DFT results

* Be2ThTe4 (Cccm): r²SCAN cell volume per atom 27.5 Å3/atom
* TiGePo (I4/mmm, tetragonal): r²SCAN+rVV10 heat of formation -0.43 eV atom⁻¹